Formula; Symmetry; System; Method; Computed energy band gap [eV]
In₅N₂Sb₃; #44; at 2 GPa; PBEsol; 0.00
Co₄Ge₃Ti; #139; -2.4% biaxial strain parallel to (001); PBEsol; 0.00
AlInPSb; #47; -; HSE06; 0.00
Al4TaC5; I4/m; -; AM05; 0.00
O₆OsPb₂Zn; #87; -; WC; 0.00
C₈H₄N₂; #14; at 1.5 GPa; LDA; 3.06
BaCaCu4O6; P21/m; -; HSE06; 0.83
Cd₃SeTe₅Zn₃; #10; at 3 GPa; r2SCAN; 0.00